Relaxed structures from a DFT study of S on Ge's site next to S on Ge's site in Ge (Fd-3m); at the measured lattice

They can include metastable forms, forms that only their symmetry keeps from distorting, and reference structures, such as a clean host or a free molecule. Many lattices were held, and may come from another functional. Learned potentials proposed many of the starting structures, and made any amorphous part.

A supercell with the defect (214 Ge and 2 S atoms, charge +2), relaxed in r2SCAN:
216
Lattice="-16.9712 0.0001 0 -0.0001 16.9732 0 0 0 -16.9735" pbc="T T T"
Ge -10.603 0.707 -16.263
Ge -4.904 0.686 -16.29
Ge -7.772 3.531 -16.269
Ge -10.592 6.372 -16.261
Ge -4.941 6.361 -16.269
Ge -13.428 9.208 -16.261
Ge -7.774 9.193 -16.268
Ge -2.121 9.198 -16.263
Ge -16.268 12.029 -16.269
Ge -10.608 12.027 -16.268
Ge -4.954 12.046 -16.29
Ge -7.755 14.847 -16.29
Ge -13.44 14.861 -16.268
Ge -2.142 14.897 -16.291
Ge -16.199 0.775 -16.2
Ge -13.401 3.558 -16.243
Ge -2.053 3.601 -16.2
Ge -16.241 6.399 -16.243
Ge -6.337 2.124 -14.878
Ge -12.014 7.787 -14.852
Ge -6.361 7.775 -14.86
Ge -9.195 10.606 -14.861
Ge -3.534 10.625 -14.869
Ge -12.025 13.44 -14.86
Ge -6.362 13.439 -14.858
Ge -0.704 13.464 -14.878
Ge -9.175 16.267 -14.869
Ge -12.002 2.127 -14.84
Ge -0.681 2.147 -14.801
Ge -14.836 4.964 -14.84
Ge -9.179 4.954 -14.85
Ge -3.532 4.977 -14.827
Ge -0.702 7.799 -14.84
Ge -14.846 10.622 -14.85
Ge -14.823 16.269 -14.827
Ge -3.532 16.269 -14.829
Ge -7.762 0.705 -13.453
Ge -4.949 9.195 -13.453
Ge -2.124 12.039 -13.454
Ge -10.606 14.853 -13.453
Ge -13.421 0.718 -13.421
Ge -2.114 0.714 -13.423
Ge -10.592 3.54 -13.428
Ge -4.94 3.533 -13.439
Ge -16.24 3.56 -13.401
Ge -13.426 6.374 -13.427
Ge -7.771 6.365 -13.435
Ge -2.11 6.379 -13.422
Ge -16.26 9.209 -13.428
Ge -10.605 9.195 -13.436
Ge -13.435 12.03 -13.434
Ge -7.784 12.017 -13.449
Ge -4.957 14.844 -13.432
Ge -16.267 14.861 -13.439
Ge -14.835 2.128 -12.005
Ge -9.176 2.119 -12.027
Ge -3.533 2.126 -12.017
Ge -6.36 4.943 -12.027
Ge -12.013 4.953 -12.017
Ge -0.701 4.965 -12.005
Ge -14.847 7.787 -12.017
Ge -9.192 7.776 -12.027
Ge -3.537 7.784 -12.021
Ge -12.024 10.609 -12.027
Ge -6.369 10.599 -12.039
Ge -0.709 10.625 -12.028
Ge -14.856 13.441 -12.027
Ge -9.201 13.433 -12.039
Ge -3.537 13.434 -12.027
Ge -12.017 16.265 -12.02
Ge -6.367 16.264 -12.027
Ge -0.703 16.268 -12.017
Ge -16.261 0.708 -10.604
Ge -10.611 0.709 -10.61
Ge -4.954 0.704 -10.614
Ge -13.427 3.54 -10.592
Ge -7.771 3.532 -10.605
Ge -2.12 3.538 -10.604
Ge -4.947 6.348 -10.604
Ge -16.259 6.373 -10.592
Ge -10.604 6.364 -10.605
Ge -13.436 9.196 -10.605
Ge -7.781 9.186 -10.614
Ge -2.12 9.189 -10.61
Ge -16.268 12.029 -10.605
Ge -10.615 12.02 -10.614
Ge -4.956 12.007 -10.626
Ge -7.793 14.845 -10.626
Ge -2.124 14.847 -10.614
Ge -13.452 14.854 -10.604
Ge -12.022 2.121 -9.178
Ge -6.361 2.112 -9.193
Ge -0.7 2.129 -9.2
Ge -9.193 4.943 -9.197
Ge -3.533 4.934 -9.178
Ge -14.844 4.956 -9.182
Ge -12.023 7.777 -9.195
Ge -6.367 7.764 -9.203
Ge -0.708 7.778 -9.178
Ge -14.857 10.608 -9.197
Ge -9.202 10.599 -9.204
Ge -3.547 10.594 -9.209
Ge -12.036 13.434 -9.203
Ge -6.389 13.412 -9.231
Ge -0.716 13.44 -9.193
Ge -14.866 16.269 -9.178
Ge -9.207 16.255 -9.209
Ge -3.542 16.259 -9.208
Ge -13.453 0.706 -7.762
Ge -7.804 0.704 -7.804
Ge -2.124 0.704 -7.802
Ge -16.266 3.534 -7.773
Ge -10.603 3.533 -7.771
Ge -4.953 3.509 -7.754
Ge -2.122 6.347 -7.762
Ge -13.433 6.367 -7.77
Ge -7.782 6.351 -7.781
Ge -16.267 9.197 -7.771
Ge -10.615 9.186 -7.779
Ge -4.955 9.174 -7.791
Ge -13.449 12.019 -7.781
Ge -7.792 12.009 -7.791
Ge -2.124 11.996 -7.804
Ge -16.291 14.849 -7.753
Ge -10.626 14.846 -7.791
Ge -4.976 14.825 -7.831
Ge -9.189 2.113 -6.363
Ge -12.02 4.946 -6.363
Ge -6.36 4.944 -6.363
Ge -14.854 7.78 -6.363
Ge -9.2 7.765 -6.37
Ge -3.536 7.775 -6.368
Ge -12.036 10.601 -6.37
Ge -6.387 10.573 -6.388
Ge -0.716 10.612 -6.363
Ge -14.856 13.441 -6.363
Ge -9.227 13.414 -6.388
Ge -3.604 13.372 -6.432
Ge -6.429 16.197 -6.432
Ge -12.025 16.266 -6.368
Ge -14.873 2.126 -6.341
Ge -3.515 2.076 -6.341
Ge -0.703 4.927 -6.34
Ge -0.753 16.286 -6.341
Ge -5.029 0.63 -5.033
Ge -10.614 0.705 -4.953
Ge -7.751 3.508 -4.951
Ge -4.955 6.367 -4.954
Ge -7.792 9.174 -4.954
Ge -2.124 9.187 -4.954
Ge -10.626 12.009 -4.954
Ge -4.976 11.973 -4.972
Ge -16.292 12.05 -4.951
Ge -13.433 14.847 -4.954
Ge -7.828 14.826 -4.972
Ge -2.198 14.772 -5.034
Ge -16.288 0.689 -4.904
Ge -13.436 3.535 -4.941
Ge -2.139 3.511 -4.904
Ge -10.602 6.349 -4.945
Ge -16.265 6.364 -4.941
Ge -13.451 9.199 -4.945
S -3.751 16.05 -3.752
Ge -6.431 13.37 -3.599
Ge -12.013 2.127 -3.536
Ge -6.336 2.072 -3.518
Ge -0.627 2.201 -3.464
Ge -9.173 4.933 -3.536
Ge -14.821 4.979 -3.536
Ge -3.53 4.973 -3.533
Ge -12.016 7.785 -3.539
Ge -6.366 7.775 -3.538
Ge -0.702 7.787 -3.536
Ge -14.867 10.628 -3.536
Ge -9.208 10.593 -3.547
Ge -3.542 10.594 -3.544
Ge -12.026 13.435 -3.538
Ge -0.757 13.465 -3.518
Ge -14.827 16.271 -3.533
Ge -9.207 16.259 -3.543
Ge -5.029 14.771 -2.194
Ge -13.422 0.714 -2.114
Ge -7.801 0.702 -2.125
Ge -10.602 3.538 -2.12
Ge -4.9 3.508 -2.14
Ge -16.197 3.603 -2.059
Ge -7.761 6.345 -2.121
Ge -13.42 6.381 -2.111
Ge -2.114 6.379 -2.114
Ge -16.262 9.198 -2.12
Ge -10.612 9.189 -2.118
Ge -4.955 9.186 -2.122
Ge -13.455 12.04 -2.121
Ge -7.806 11.995 -2.122
Ge -2.126 12 -2.125
Ge -10.615 14.846 -2.122
Ge -16.292 14.901 -2.14
S -1.904 0.925 -1.905
Ge -3.518 13.461 -0.754
Ge -6.34 16.284 -0.754
Ge -14.801 2.147 -0.686
Ge -9.195 2.126 -0.703
Ge -6.336 4.923 -0.706
Ge -12.002 4.964 -0.704
Ge -0.682 5 -0.686
Ge -14.837 7.798 -0.704
Ge -9.177 7.774 -0.713
Ge -3.533 7.786 -0.704
Ge -12.026 10.624 -0.713
Ge -6.363 10.609 -0.717
Ge -0.702 10.606 -0.703
Ge -9.192 13.438 -0.716
Ge -14.877 13.465 -0.706
Ge -12.015 16.268 -0.704
Ge -3.46 2.201 -0.624
Ge -0.628 16.342 -0.625
